Computed values

With HSE06, we obtain for the Mg–Mg complex (Mg_B–Mg_B) in zinc-blende BN (charge -1, spin 1/2, about C2v symmetry, nucleus: B with 4 N at 1.53 to 1.58 Å, 4.05 Å from the atom with the most spin, mean of 2 alike) (remark: in a test radical the isotropic part was over 25% off the all-electron value) an a_iso(¹¹B) of -2.19 MHz and an A_dip(¹¹B) (A∥ = A_iso + 2A_dip) of 1.02 MHz.